Computed values

compound  theory  result
Pm-3m HoRh(100) on Fm-3m CaO(100)  r2SCAN+rVV10  shortest film–substrate distance 2.16 Å; interface dipole Δ 2.05 eV
Ca3Ti2O7(100) (Cmc21) on ZnAl2Se4(100) (I-4)  r2SCAN+rVV10 with HSE06 band edges  barrier height for holes going from Ca3Ti2O7 to ZnAl2Se4 1.53 eV; barrier height for electrons going from ZnAl2Se4 to Ca3Ti2O7 2.33 eV
monolayer PdSe2 stacked on monolayer MoSSe  r2SCAN+rVV10 with HSE06 band edges  barrier height for electrons going from MoSSe to PdSe2 -0.0487 eV
LiAlGe(100) (F-43m) on Si(100) (Fd-3m)  r2SCAN+rVV10 with HSE06 band edges  barrier height for holes going from LiAlGe to Si 0.737 eV; barrier height for electrons going from Si to LiAlGe -0.0539 eV